First-principles data

CaSnCl4 in C2/m, +2.4% biaxial strain in the (100) plane / r²SCAN+rVV10 / lattice parameter along the a axis: 13.23 Å / length of lattice vector b: 4.230 Å / lattice parameter c: 7.438 Å / calculated density: 2.877 g/cm^3 / average nearest-neighbour interatomic distance: 2.781 Å / smallest first-neighbour distance of calcium: 2.756 Å
orthorhombic Bi₂TeO₆ in Aea2 / r2SCAN meta-GGA / lattice parameter along the a axis: 5.385 Å / length of lattice vector b: 16.70 Å / lattice parameter c: 5.395 Å / calculated density: 8.786 g/cm^3 / average nearest-neighbour interatomic distance: 2.046 Å